Task: estimate the HSE06 result for Cu migration by the interstitial mechanism in alpha-quartz GeO2 (P3121) (path: the lowest for long-range travel along one line, charge +2) (remark: a rival form or path lies close; the supercell may bias an open shell's anisotropy; not checked against measurements).
Answer: lowest principal value of the saddle's elastic dipole less the ground state's orientation average (positive if it expands the crystal) -0.3 eV, middle principal value of the saddle's elastic dipole less the ground state's orientation average (positive if it expands the crystal) 1.1 eV and highest principal value of the saddle's elastic dipole less the ground state's orientation average (positive if it expands the crystal) 1.7 eV